Calculated properties

acetylacetone (enol) adsorbed on AlN(10-10), with one NH2 on each top Al and one H on each top N, 1.08 intact molecules per nm² by HSE06-D3//r2SCAN+rVV10 (remark: not checked against measurements; at best metastable, as a reacted form is lower in r2SCAN+rVV10) -> adsorption energy (negative if bound) -0.56 eV
monoclinic ZrO2, titanium-silicon pair (TiZr–SiZr), charge -1, spin 1/2, about C1 symmetry, nucleus: O with 1 Ti at 2.06 Å and 3 Zr at 2.18 to 2.31 Å, 2.06 Å from the atom with the most spin by HSE06 hybrid DFT -> principal ¹⁷O hyperfine value (smallest in size) -0.10 MHz, principal ¹⁷O hyperfine value (middle in size) 4.11 MHz, principal ¹⁷O hyperfine value (largest in size) 4.52 MHz, core-polarization part of the isotropic ¹⁷O hyperfine coupling -0.50 MHz
VN [P-6m2], Cl trapped at a vacancy of N, Cl next to 6 V and 8 N, including the vacancy's formation, Cl taken from Cl2 gas, removed N referred to the pure element by r2SCAN+rVV10 on rescaled r2SCAN geometries (remark: not checked against measurements) -> solution energy (without zero-point energy) 4.19 eV, solution energy (with zero-point energy from r2SCAN) 4.26 eV
the gas-phase protolysis Rh(CH3O)F5 + CH3OH → Rh(CH3O)2F4 + HF by r2SCAN-D4//ωB97X-D3(BJ) (remark: the same calculation in ωB97M-V missed its lab check on activation energies; spin-contaminated; a ground state's spin is unsure) -> activation enthalpy at 298 K (from separated reactants, quartet path) 23.7 kJ/mol
gas-phase ion-pair formation e⁻ + SnH(NMe2)2 → SnH(NMe2)⁻ + NMe2⁺ (rearranged) + e⁻ by CCSD(T)//ωB97X-D3(BJ) (remark: not checked against measurements) -> thermochemical threshold energy at 0 K 6.16 eV
the reaction SiH2Cl2* → SiH2Cl* + Cl* on Si-terminated tetragonal WSi2(112) precovered with 12.9 O per nm², 1.24 nm² cell by optB88-vdW//rev-vdW-DF2 (remark: not checked against measurements; the surface itself rearranges; may include a further rebuilding of the surface) -> reaction energy (each species adsorbed separately) -0.42 eV
wurtzite BeO with Mg on 25% of the cation sites, stress-free, one quasi-random Be36Mg12O48 cell, uniform polarization reversal through the layered hexagonal structure by DFT-LDA (remark: not checked against measurements) -> switching barrier 250.8 meV per formula unit, energy of the reversed state relative to the start, with the dopants left in place 6.9 meV per formula unit
H-covered Ge(111) with one adatom bound to each topmost Ge, etch step (*Ge)2GeCl2 + HCl(g) → (*Ge)GeCl3 + *GeH (HCl breaking the Ge-Ge back bond; once the site has reacted with 1 HCl), 1.25 nm² supercell by RPBE//r2SCAN+rVV10 (remark: not checked against measurements) -> adsorption energy before reaction (negative if bound) -0.01 eV, reaction energy (from the separated reactants to the product) 0.33 eV
cubic BAs, phosphorus at an interstitial site (P_i), q = +1, no scattering by free electrons or holes by PBEsol (partly with r2SCAN force constants) + T-matrix and Boltzmann transport (remark: the same calculation in r2SCAN missed its lab check on dopants that give free carriers; rough, as it's largely extrapolated to long waves; from a small supercell, whose images affect the defect strongly) -> lattice thermal conductivity at 300 K (1e21 defects/cm³) 17.1 W/(m K)
aqueous species Fe(C2O4)(OH)(H2O)3⁻, octahedral, quintet, ligand bound by 2 carboxyl O; ligand, in any protonation state: oxalate by ωB97M-V/SMD//B3LYP-D4 with no outer waters -> intrinsic atomic orbital charge on Fe 1.39 e, intrinsic atomic orbital charge on the oxalate ligand -1.79 e, mean intrinsic atomic orbital charge per water ligand 0.07 e, intrinsic atomic orbital charge on the hydroxide ligand -0.79 e, intrinsic atomic orbital charge on the most positive H 0.427 e, spin population on Fe 3.76
a-InGaZnO4, metal with a share of the trapped electrons at an O vacancy holding one H (charge -1; with two electrons trapped on metals) by LAK on r2SCAN geometries (remark: such values missed their lab check, which had only other elements; a learned potential made the glass; most sites may ionize in a larger cell; some sites aren't minima in HSE06; some sites include a lasting rearrangement of the glass; most sites are probably less stable than at charge +1) -> size of the quadrupole coupling C_Q of ¹¹⁵In (mean over the 4 sites where it's bonded to 4 O and 1 H) 206 MHz, size of the quadrupole coupling C_Q of ¹¹⁵In (mean over the 8 sites where it's bonded to 5 O) 215 MHz
Mo substituting for one Si atom at a depth of 2.8 Å in Si/Ti-terminated C54-TiSi2(131), shortest axis a, longest axis c by BEEF-vdW on rescaled rev-vdW-DF2 geometries (remark: the same calculation in rev-vdW-DF2 missed its lab check on pure metals) -> substitution energy (Mo taken from solid Mo, Si returned to solid Si) 1.24 eV, segregation energy (from the like site 4.6 Å deep, negative if this site is favored) -0.45 eV
reaction Ti(N(CH3)2)3(Cp)* → Ti(cyclo[CCHCHCHCH])(N(CH3)2)3* + H* on N/Ti-terminated TiN(100) by optB88-vdW//rev-vdW-DF2 (remark: this method puts whole depositions too far uphill) -> reaction energy (each species adsorbed separately) -0.63 eV
insertion channel of the gas-phase SiF2 + Si(CH3)4 reaction leading to CH3Si(CH3)2SiF2CH3 by ωB97X-D3(BJ) -> Hirshfeld charge on the less positive Si at the reaction site in the product 0.29 e, Hirshfeld charge on the more positive Si at the reaction site in the product 0.40 e
gas-phase dissociative ionization e⁻ + Nb(O)H(OiPr)2 → NbH(OiPr)2⁺ + O + 2 e⁻ by B2GP-PLYP-D3(BJ)//ωB97X-D3(BJ) (remark: not checked against measurements) -> thermochemical threshold energy at 0 K 14.05 eV
TaI5 on Al-terminated Al3Ta(110) with 17.2 H atoms per nm² preadsorbed, 1.4 nm² surface supercell by RPBE//rev-vdW-DF2 (remark: the same calculation in rev-vdW-DF2 missed its lab check on clean surfaces; the surface itself rearranges; it may split as it lands; an adsorbed state may be short-lived; the search may have missed a lower arrangement of the layer; may include a further rebuilding of the surface; it binds differently on the clean surface) -> change in adsorption energy from the clean surface (positive if weaker) 0.79 eV
Ti2N [P42/mnm], Cl trapped at a vacancy of Ti, Cl next to 5 Ti and 4 N, including the vacancy's formation, Cl taken from HCl with release of H2, removed Ti referred to the pure element by PBEsol on rescaled r2SCAN geometries (remark: not checked against measurements) -> solution energy (without zero-point energy) 3.88 eV, solution energy (with zero-point energy from r2SCAN) 3.88 eV
amorphous HfO2 initially with 6.7 OH per nm², after 3.3 per nm² of the OH were replaced with F, recoil ejection of HfF2 from the surface, outward normal recoil on the HfF2 moiety as a whole, bridging ligands shared with neighbours included, surface coordination 4 Hf-O/1 F-Hf, Hf 1.91 Å down from the highest atom, 1.19 nm² surface cell, 0 K by r2SCAN meta-GGA (remark: not checked against measurements; a learned potential made the glass) -> frozen-atom removal energy (to take neutral HfF2 far away with every atom frozen) 16.77 eV
clean Al(111) surface, band of the Al-Cl stretch of Cl bonded to Al and Mo (the higher in wavenumber of 2 such; 2 modes per cell) at the reacting site after the step MoCl4* → MoCl3* + Cl* (earlier: MoCl5 dissociates at its bond to Cl), 1.1 nm² supercell by GGA-PBEsol (remark: the product may have lower forms) -> mean length of the stretching bonds 2.211 Å
C [Fd-3m, No. 227], vacancy-silicon pair (VC–SiC), charge 0, spin 1, about D3d symmetry, nucleus: Si with 6 C at 1.98 to 1.99 Å, part of the defect, 1.98 Å from the atom with the most spin by r2SCAN on HSE06 geometries (remark: the isotropic part lacks core polarization) -> isotropic ²⁹Si hyperfine coupling a 75.2 MHz, axial ²⁹Si hyperfine coupling b (A∥ = a + 2b) -1.19 MHz
bare β-Mo2N(001), ordered monolayer of the thiol C4H10S (R-SH → RS* + ½ H2, R = butyl), 5.54 molecules per nm², 1 per cell by rev-vdW-DF2 (remark: r2SCAN+rVV10's magnetism here may be an artefact) -> number of gauche bonds in the tails 0 per cell, mean number of bonds to the surface 3 per molecule, mean bond length from the molecule's S to the surface's Mo 2.62 Å
reaction Ni(Cp)* → Ni(cyclo[CCHCHCHCH])* + H* on Al-terminated Ni2Al3(10-11) by r2SCAN+rVV10//rev-vdW-DF2 (remark: the same calculation in rev-vdW-DF2 missed its lab check) -> activation barrier from the adsorbed reactant 1.71 eV
a-Ga2O3, Ga atom (neighbours O at 1.84, 1.89, 1.94, 2.00 and 2.05 Å; nearest metal Ga at 3.04 Å; 2.52 Å from the defect) at interstitial H (charge +1; as a hydroxyl; nearest metals Ga at 2.4 Å, Ga at 2.5 Å, Ga at 3.0 Å, Ga at 3.1 Å and Ga at 3.2 Å) by r2SCAN meta-GGA (remark: not checked against measurements; a learned potential made the glass; without the cell's charged background, about 0.2 eV higher per unit of positive charge; with the core hole its sign may differ) -> initial-state Ga 1s binding-energy shift (relative to its element's mean in the defect-free film) 0.34 eV, initial-state Ga 1s binding-energy shift (relative to the same atom without the defect) 0.62 eV
titanium aluminum carbide Ti2AlC [P63/mmc, No. 194], Mn+1AXn-type layered structure by r2SCAN meta-GGA -> lattice constant a 3.055 Å, lattice constant c 13.712 Å
cubic Y2O3 [Ia-3, No. 206], chlorine on the oxygen site (ClO), M_tot = 1 μ_B at q = 0, M_tot = 2 μ_B at q = -1 by DD-r2SCAN (remark: from an extrapolated curve; such values missed their lab check) -> relaxation energy (charge -1, from the geometry of charge 0) 1.31 eV, Huang Rhys factor (charge -1, from the geometry of charge 0) 34
a-In–Ga–Zn–O with cation ratio In:Ga:Zn = 5:1:6, O atom (bonded to 4 In at 2.02 to 2.58 Å), melt-quench model no. 6, without defects by HSE06 on r2SCAN geometries (remark: such values missed their lab check; a learned potential made the glass) -> quadrupole coupling C_Q of ¹⁷O 3.75 MHz
Zn-doped Σ3 (112)[1-10] symmetric tilt grain boundary of fcc Rh, A = 0.71 nm² per solute by GGA-PBEsol (remark: the same calculation in r2SCAN missed its lab check) -> segregation energy from a substitutional site in bulk Rh (negative if bound) (most stable site) -0.14 eV
NH2/NH-terminated amorphous Si3N4 (4.3 NH2/nm², 4.3 NH/nm²), band of the N-H stretch of hydrogen-bonded NH bonded to two Si (one mode per cell) at the reacting site before the step N-H* + Hf(NMe2)4 → N-Hf(NMe2)3* + HNMe2, 1.2 nm² supercell by rev-vdW-DF2 (remark: not checked against measurements; one small patch, and a learned potential made the glass) -> infrared intensity (per cell, field normal to the surface) 29 km/mol
Cu(P(CH3)3)(acac) adsorbed on Al/Cu-terminated η2-CuAl(001) (axes b < c < a), acac: acetylacetonate by RPBE//rev-vdW-DF2 (remark: the same calculation in rev-vdW-DF2 missed its lab check on binding energies) -> harmonic free energy of adsorption at 10 Pa (200 °C) 0.13 eV, harmonic free energy of adsorption at 10 Pa (300 °C) 0.43 eV, harmonic free energy of adsorption at 10 Pa (400 °C) 0.72 eV
In-Ga-O in the amorphous phase (In:Ga at. ratio 1:5), Ga atom (with a share of the trapped electrons; neighbours O at 1.87, 1.88 and 1.93 Å; nearest metal Ga at 2.41 Å; 3.5 Å from the defect) at interstitial H (charge -1; as a hydroxyl; nearest metals Ga at 2.3 Å, Ga at 2.5 Å, Ga at 2.6 Å, Ga at 2.7 Å and Ga at 2.9 Å) by r2SCAN meta-GGA (remark: a learned potential made the glass; metals trap two of the electrons, and in HSE06 such forms are almost never as stable as charge +1; includes a lasting rearrangement of the glass) -> gain of s electrons in the atom's sphere (relative to the same atom without the defect) 0.10
zinc oxide ZnO, Pd_i diffusion, path: the lowest for long-range travel within one plane, charge +1 by GGA-PBEsol (remark: a rival form or path lies close; the supercell may bias an open shell's anisotropy; not checked against measurements) -> lowest principal value of the saddle's elastic dipole less the ground state's orientation average (positive if it expands the crystal) -2.4 eV, middle principal value of the saddle's elastic dipole less the ground state's orientation average (positive if it expands the crystal) -2.3 eV, highest principal value of the saddle's elastic dipole less the ground state's orientation average (positive if it expands the crystal) 5.1 eV
bare θ-TaN(0001), ending in Ta, surface Ta atom (bonded to H and 3 N, and to C of the adsorbate; level with the adsorbate-free surface's top heavy atom; one of 2 alike) beside reacted EtSH (split into C2H5 (on Ta), S (on Ta) and H (on Ta)), surface coverage 1.12 nm⁻² by RPBE ΔSCF on r2SCAN+rVV10 geometries (remark: its lab check passed, but had no case like this; the surface is metastable, as it has a lower form; other products may be lower) -> core-level Ta 4f7/2 binding-energy shift (relative to the substrate's own line) -0.81 eV